{"compound": "Ca2HgPb", "space_group": "Fm-3m", "method": "r2SCAN", "density [g/cm3]": 7.130, "mean NN distance [Å]": 3.329, "lattice parameter along the a axis [Å]": 7.689, "average of the 8 shortest interatomic distances from the Pb site [Å]": 3.329}
{"compound": "Ga4SiGe3O14", "space_group": "R-3m", "method": "r2SCAN", "density [g/cm3]": 6.039, "mean NN distance [Å]": 1.869, "lattice parameter along the a axis [Å]": 6.726, "lattice parameter c [Å]": 15.77, "average distance from the Ga site to the atoms in its nearest-neighbour shell [Å]": 2.201}
{"compound": "NiNbAl2", "space_group": "P4/mmm", "method": "r2SCAN", "density [g/cm3]": 5.942, "mean NN distance [Å]": 2.711, "lattice parameter along the a axis [Å]": 3.913, "lattice parameter c [Å]": 3.752, "average of the 12 shortest interatomic distances from the Ni site [Å]": 2.729}
{"compound": "half-Heusler TiPtGe", "space_group": "F-43m", "system": "+1.6% biaxial strain in the (001) plane", "method": "r2SCAN", "density [g/cm3]": 9.825, "mean NN distance [Å]": 2.588, "minimum first-shell distance around Pt [Å]": 2.588, "first-shell Pt bond distance (max.) [Å]": 2.588, "ε⊥ (normal to the (001) plane) [%]": -1.875}